First-principles data

* F$_{4}$KTl$_{3}$ (space group Pm): MS0 computed energy gap 3.1 eV
* CoFe$_{2}$Ir$_{6}$ (space group P-31m), +4.5% isotropic strain within the (0001) plane: DFT-HSE06 (remark: doubtful: the cell isn't fully relaxed) computed energy gap 0.0 eV
* Br$_{6}$RbScZn (space group P312): LAK computed energy gap 3.6 eV
* RbF2 (space group I4/mmm): WC computed energy gap 0.0 eV
* HfP$_{2}$Si$_{2}$Ta (space group P4mm): LDA (VWN) computed energy gap 0.0 eV
* Si2GeSn (space group P3m1), -3% biaxial strain in the (10-10) plane: DFT-HSE06 computed energy gap 0.0 eV
* AlHfNSc$_{2}$ (space group P4/mmm): MS2 computed energy gap 0.0 eV
* MoNb2TaC4 (space group Pmmm): DFT (LDA) computed energy gap 0.0 eV
* O$_{4}$Ra$_{3}$S$_{2}$Sr$_{3}$ (space group P-1): DD-r²SCANH computed energy gap 4.2 eV
* SnSiGe5C (space group Pm): DFT-HSE06 computed energy gap 0.0 eV
* ordered ZnSe$_{0.5}$Te$_{0.5}$ (space group P3m1): TASK computed energy gap 1.8 eV [expt.: ZnSe0.5Te0.5 (alloy, F-43m): band gap 2.3 eV]
* CoZnZr (space group Cmcm), +0.8% [001] uniaxial strain: DFT-HSE06 computed energy gap 0.0 eV
* stannite-type Cu$_{2}$GeSe$_{4}$Zn, +1% isotropic strain within the (001) plane: HISS computed energy gap 1.4 eV [expt.: unstrained Cu2GeSe4Zn (phase not stated): band gap 1.63 eV (direct)]
* ordered Sc$_{0.75}$In$_{0.25}$N (space group I4/mmm), at p = 6 GPa: DFT-PBEsol computed energy gap 0.4 eV
* MoRu (space group Pmma): HSE12s computed energy gap 0.0 eV [expt.: Mo0.5Ru0.5 (alloy): band gap 0 eV (a metal, no gap)]
* ordered Sn$_{0.2}$Ge$_{0.8}$ (space group R3m), at p = 6 GPa: DFT-HSE06 computed energy gap 0.0 eV
* HfGe2 (space group Cmcm), +1% uniaxial strain along [001]: HSE03+SOC computed energy gap 0.0 eV [expt.: unstrained HfGe2 (Cmcm): band gap 0 eV (a metal, no gap)]
* ReAlGe (space group P4/nmm), on the lattice of ReAlSi: DFT-PBEsol (remark: doubtful: the gap is so narrow that the bands may be crossed or inverted) computed energy gap 0.1 eV
* RbBaHgAs (space group F-43m): DFT-r2SCAN computed energy gap 0.9 eV
* ordered Ga$_{0.25}$Al$_{0.75}$As$_{0.25}$Sb$_{0.75}$ (space group R3m): PBEsol0 computed energy gap 1.5 eV
* ordered In$_{0.5}$Al$_{0.5}$Te (space group Pnma): DFT-HSE06 computed energy gap 0.2 eV
* SiSSe (space group Ima2), at 2 GPa: GW (G0W0 from HSE06) computed energy gap 3.9 eV
* In$_{2}$N$_{4}$ZnZr (space group Pm): revTPSS computed energy gap 0.6 eV
* K2NiF4-type Ca$_{2}$O$_{4}$Si (space group I4/mmm), [001]–[100] shear strain: +1.5%: B3PW91 computed energy gap 6.4 eV